Calculated properties

At the transition-state theory on HSE06-D3(BJ)//r2SCAN+rVV10 with a ωB97M-V cluster correction level, the etch step (*Ge)(*Si)Ge(OH)2 + H2O(g) → (*Si)Ge(OH)3 + *GeH (H2O breaking the Ge-Ge back bond; once the site has reacted with 1 H2O) on (100) surface of Si0.5Ge0.5 in the 2×1 reconstruction with one H at each end of every dimer (at the Ge (initially O 1.79/1.80 Å, Si 2.40 Å, Ge 2.44 Å) where the 2.44 Å bond breaks, 1.22 nm² cell area) (remark: r2SCAN+rVV10 missed its lab check on barriers; one random arrangement of the alloy) shows a log10 of the rate of crossing the barrier in s⁻¹ (from the gas at 1 Torr, per free site, 25 °C) of -19.4, a log10 of the rate of crossing the barrier in s⁻¹ (from the gas at 1 Torr, per free site, 250 °C) of -10.1, a log10 of the rate of crossing the barrier in s⁻¹ (from the gas at 1 Torr, per free site, 600 °C) of -5.0, a log10 of the rate constant of crossing the barrier in s⁻¹ (from the adsorbed state, 25 °C) of -15.5, a log10 of the rate constant of crossing the barrier in s⁻¹ (from the adsorbed state, 250 °C) of -3.5 and a log10 of the rate constant of crossing the barrier in s⁻¹ (from the adsorbed state, 600 °C) of 2.9.
At the transition-state theory on r2SCAN+rVV10 level, the reaction PH3(g) → PH2* + H* (dissociative adsorption; PH2 goes to the Ga atom and H to the As atom) at two bonded surface atoms (bare Ga and bare As) on adsorbate-free GaAs(110) at an in-plane lattice strain of −1.5% (periodic surface cell, 1.31 nm²) (remark: this method missed its lab check on barriers) shows a log10 of the rate of crossing the barrier in s⁻¹ (from the gas at 1 Torr, per free site, 400 °C) of -2.2, a log10 of the rate of crossing the barrier in s⁻¹ (from the gas at 1 Torr, per free site, 550 °C) of -1.3, a log10 of the rate of crossing the barrier in s⁻¹ (from the gas at 1 Torr, per free site, 700 °C) of -0.6, a log10 of the rate constant of crossing the barrier in s⁻¹ (from the adsorbed state, 400 °C) of 2.5, a log10 of the rate constant of crossing the barrier in s⁻¹ (from the adsorbed state, 550 °C) of 4.3 and a log10 of the rate constant of crossing the barrier in s⁻¹ (from the adsorbed state, 700 °C) of 5.6.
According to transition-state theory on HSE06-D3(BJ)//r2SCAN+rVV10 with a CCSD(T) cluster correction, the etch step (*Ge)SiH2(OH) + HF(g) → *GeH + SiH2F(OH)(g) (HF breaking the last Si-Ge back bond) on (111)-oriented germanium in which every top surface atom carries one H atom (supercell cross-section 1.25 nm²) (remark: r2SCAN+rVV10 missed its lab check on barriers) has a log10 of the rate of crossing the barrier in s⁻¹ (from the gas at 1 Torr, per free site, 25 °C) of -20.9, a log10 of the rate of crossing the barrier in s⁻¹ (from the gas at 1 Torr, per free site, 250 °C) of -10.9, a log10 of the rate of crossing the barrier in s⁻¹ (from the gas at 1 Torr, per free site, 600 °C) of -5.5, a log10 of the rate constant of crossing the barrier in s⁻¹ (from the adsorbed state, 25 °C) of -16.5, a log10 of the rate constant of crossing the barrier in s⁻¹ (from the adsorbed state, 250 °C) of -4.3 and a log10 of the rate constant of crossing the barrier in s⁻¹ (from the adsorbed state, 600 °C) of 2.2.
According to transition-state theory on r2SCAN+rVV10, the reaction CH4(g) → CH3* + H* (dissociative adsorption; CH3 goes to the In adatom and H to the N rest atom) at an adatom and the nearest rest atom (bare In and bare N) on clean InN(000-1)-2×2 with In adatoms (1.30 nm² cell) (remark: this method missed its lab check on barriers; a spin crossing wasn't calculated) has a log10 of the rate of crossing the barrier in s⁻¹ (from the gas at 1 Torr, per free site, 400 °C) of 3.2, a log10 of the rate of crossing the barrier in s⁻¹ (from the gas at 1 Torr, per free site, 550 °C) of 3.5 and a log10 of the rate of crossing the barrier in s⁻¹ (from the gas at 1 Torr, per free site, 700 °C) of 3.9.
At the transition-state theory on ωB97M-V//r2SCAN+rVV10 level, the reaction O-H* + AlMe3 → O-AlMe2* + CH4 (first ligand exchange) on dried amorphous SiO2, with strained, exposed Si and 1.4 free OH per nm² (periodic surface cell, 1.45 nm²) (remark: r2SCAN+rVV10 missed its lab check on barriers; one patch of a glass that a learned potential made) shows a log10 of the rate of crossing the barrier in s⁻¹ (from the gas at 1 Torr, per free site, 300 °C) of 4.6, a log10 of the rate of crossing the barrier in s⁻¹ (from the gas at 1 Torr, per free site, 400 °C) of 3.9, a log10 of the rate constant of crossing the barrier in s⁻¹ (from the adsorbed state, 100 °C) of 6.2, a log10 of the rate constant of crossing the barrier in s⁻¹ (from the adsorbed state, 200 °C) of 7.4, a log10 of the rate constant of crossing the barrier in s⁻¹ (from the adsorbed state, 300 °C) of 8.2 and a log10 of the rate constant of crossing the barrier in s⁻¹ (from the adsorbed state, 400 °C) of 8.8.
According to transition-state theory on rev-vdW-DF2//r2SCAN+rVV10, the etch step (*N)Si(OH)3 + H2O(g) → *NH + Si(OH)4(g) (H2O breaking the last Si-N back bond, with a neighbouring group of the surface as the proton's relay; once the site has reacted with 2 H2O) on a-Si3N4 with 4.3 NH2/nm² and 4.3 NH/nm² (reacting Si initially has nearest neighbors O at 1.63, 1.64 and 1.64 Å and N at 1.71 Å and loses its bond to the one at 1.71 Å, 1.16 nm² cell) (remark: r2SCAN+rVV10 missed its lab check on barriers; a lower path may exist; its edge-sharing tetrahedra may be unusually reactive; one patch of a glass that a learned potential made; one site of one small amorphous model; the surface is metastable, as it has a lower form) has a log10 of the rate of crossing the barrier in s⁻¹ (from the gas at 1 Torr, per free site, 25 °C) of -48.4, a log10 of the rate of crossing the barrier in s⁻¹ (from the gas at 1 Torr, per free site, 250 °C) of -26.8, a log10 of the rate of crossing the barrier in s⁻¹ (from the gas at 1 Torr, per free site, 600 °C) of -15.0, a log10 of the rate constant of crossing the barrier in s⁻¹ (from the adsorbed state, 25 °C) of -46.6, a log10 of the rate constant of crossing the barrier in s⁻¹ (from the adsorbed state, 250 °C) of -21.2 and a log10 of the rate constant of crossing the barrier in s⁻¹ (from the adsorbed state, 600 °C) of -7.6.
According to transition-state theory on RPBE//r2SCAN+rVV10, the reaction AsH3(g) → AsH2* + H* (dissociative adsorption; AsH2 goes to the In atom and H to the As atom) at two bonded surface atoms (bare In and bare As) on clean (110) surface of InAs (periodic surface cell, 1.57 nm²) (remark: r2SCAN+rVV10 missed its lab check on barriers) has a log10 of the rate of crossing the barrier in s⁻¹ (from the gas at 1 Torr, per free site, 400 °C) of -5.9, a log10 of the rate of crossing the barrier in s⁻¹ (from the gas at 1 Torr, per free site, 550 °C) of -4.3 and a log10 of the rate of crossing the barrier in s⁻¹ (from the gas at 1 Torr, per free site, 700 °C) of -3.1.
According to transition-state theory on rev-vdW-DF2//r2SCAN+rVV10, the reaction C2H4(g) → C2H4* (addition to dangling bonds; one C atom bonds to each site) at two top atoms that face each other across a trough (bare C and bare C) on otherwise H-covered diamond(110) (1.07 nm² cell) (remark: r2SCAN+rVV10 missed its lab check on barriers) has a log10 of the rate of crossing the barrier in s⁻¹ (from the gas at 1 Torr, per free site, 700 °C) of 0.8, a log10 of the rate of crossing the barrier in s⁻¹ (from the gas at 1 Torr, per free site, 900 °C) of 1.1 and a log10 of the rate of crossing the barrier in s⁻¹ (from the gas at 1 Torr, per free site, 1100 °C) of 1.4.